First-principles data

According to HSE06+D3, Al2CdPoTe3 (space group P3m1) has a magnetic moment of 0.00 μB/atom.
According to r2SCAN+rVV10, SnAgF7 (space group P-1) has a magnetic moment of 0.00 μB/atom.
At the r2SCAN level, ZrHfMg2As4 (space group I-4m2) shows a magnetic moment of 0.00 μB/atom.
At the r2SCAN level, Y3CNF2 (space group R3m) shows a magnetic moment of 0.00 μB/atom.